DFT results

Crystal & Space group & Case & Theory & Remark & Result \\
\hline
hexagonal BaGeSb & P6̄m2, no. 187 & - & DFT (PBEsol) & doubtful & average DOS within approximately ±0.2 eV of the Fermi level 0.512 states/eV per atom; ⟨v_F⟩ 6.112 10⁵ m/s \\
trigonal lithium aluminum telluride (LiAlTe₂) & P3̄m1, no. 164 & - & r2SCAN+D3(BJ) & - & electron band mass 0.28 m_e \\
orthorhombic Y-Zn-Al-Ga compound Y₆Zn₃Al₂Ga & Immm, no. 71 & - & HSE06 hybrid DFT & - & formation enthalpy -0.50 eV per atom \\
Mo3W5 & I-4m2 & on the lattice of Nb3W5 & rev-vdW-DF2 & - & calculated band-gap energy 0.00 eV \\
monoclinic Li₂ThGeSe₄ & P2/m, no. 10 & - & DFT (PBEsol) & doubtful & direction-averaged optical dielectric constant 9.448; long-wavelength refractive index n_∞ averaged over polarisation directions 3.074 \\
cubic KLaSi₂O₆ & Fm3̄m, no. 225 & - & HSE06 hybrid DFT & - & volume per atom 9.7 Å³/atom \\
Al5Sb3Te3 & Pmm2 & - & AM05 & - & hole effective mass (harmonic mean over directions) 0.680 m_e \\
monoclinic Mg₄CdZnSe₆ (magnesium cadmium zinc selenide) & P2/m, no. 10 & - & HISS & - & calculated E_g (direct) 2.204 eV \\
cubic NaMoTl₂F₆ (sodium molybdenum thallium fluoride) & Fm3̄m, no. 225 & - & PET-OMat-S (machine-learned potential) & without LO-TO splitting & highest phonon wavenumber at q = 0 (without LO–TO splitting) 493 cm^-1 \\
tetragonal BaPbCl₄ (barium lead chloride) & P4/mmm, no. 123 & - & r2SCAN meta-GGA & - & formation enthalpy -2.16 eV per atom \\
tetragonal Nb-Ru compound Nb₃Ru & P4/mmm, no. 123 & - & r2SCAN meta-GGA & - & volume per atom 16.9 Å³/atom \\
CsRbLi2HfSe4 & P2 & - & HSE06 hybrid DFT & - & volume per atom 31.6 Å³/atom \\